Simulation summary

[HSE06] interstitial H near the interface of Al2O3 on In-terminated InP(001), 4.4 Å into the amorphous Al2O3 from interface 1, the upper cation-terminated (001) face of InP against Al2O3, bonded to 1 O at charge +1, bonded to 2 Al at charge -1 (remark: one site in one model; its depth differs with its charge): net spin polarization N↑ − N↓ in charge state +1 = 0.00 μ_B, shortest bond length of the H atom, to O, charge state +1 = 0.978 Å, intrinsic atomic orbital (IAO) partial charge of H in charge state +1 = 0.39 e
[RPBE on rescaled r2SCAN geometries] Re (P6₃/mmc, no. 194), freestanding 1-nm-diameter nanowire oriented along the [0001] direction, 24 atoms per repeat: N(EF) = 1.12 states/(eV atom)
[HSE06] wurtzite AlN (P63mc), C on N's site next to Ga on Al's site, charge 0, spin 1/2, about C1 symmetry, nucleus: N with 4 Al at 1.89 to 1.91 Å, 3.02 Å from the atom with the most spin: p contribution to the site's PAW-sphere spin magnetisation = 0.028 electrons
[optB86b-vdW on r2SCAN geometries] TiAlN2 (I41/amd), Ir on Ti's site, an ordered alloy (remark: not checked against measurements): defect formation energy of dissolved Ir, chemical potentials fixed by bulk Ir and bulk Ti = 5.64 eV
[DD-PBE0 on HSE06 geometries] cubic O₃Y₂ (Ia3̄, no. 206), germanium on the yttrium site adjacent to a native oxygen interstitial (Ge(Y)–Oᵢ), charge 0, spin 1/2, on the Y site with 6 O at a mean 2.28 Å, about C1 symmetry, nucleus: Ge with 4 O at 1.75 to 1.81 Å, part of the defect, 3.83 Å from the atom with the most spin (remark: this charge is never the stable one; the isotropic part lacks core polarization): ⁷³Ge Fermi contact hyperfine interaction = -14.7 MHz, b(⁷³Ge) (hyperfine tensor with A∥ = a + 2b) = -1.29 MHz
[binary-encounter-Bethe (BEB) theory on G0W0 levels//ωB97X-D3(BJ)] gaseous PtCl2(CO)2, name: dicarbonyldichloroplatinum (remark: not checked against measurements): maximum total electron ionization cross section σ_max = 18.6 Å², electron ionization (EI) cross-section peak energy = 78 eV
[optB86b-vdW on r2SCAN geometries] Ni2Al3 (P-3m1), Sn migration by the vacancy mechanism, on Al's site, paired with a vacancy of Al, rich limits set by the pure elements or spontaneous vacancies, ignoring other compounds (remark: the same calculation in r2SCAN missed its lab check; an upper bound; diffusion in real samples may be far faster): Ni-rich activation energy for diffusion via equilibrium vacancies = 2.45 eV, Al-rich activation energy for diffusion via equilibrium vacancies = 3.48 eV
[r2SCAN] a-Ga-Zn-O (cation ratio Ga:Zn = 5:1), O atom (bonded to 3 Ga; 2.75 Å from the defect) at an O vacancy holding one H (charge +1; as H on metal; the missing O was bonded to 3 Ga; nearest metals Ga at 1.6 Å, Ga at 1.9 Å, Ga at 3.0 Å, Ga at 3.2 Å and Ga at 3.6 Å) (remark: such values missed their lab check; a learned potential made the glass; includes a lasting rearrangement of the glass): ¹⁷O quadrupolar coupling constant C_Q = 5.08 MHz, η (EFG) = 0.66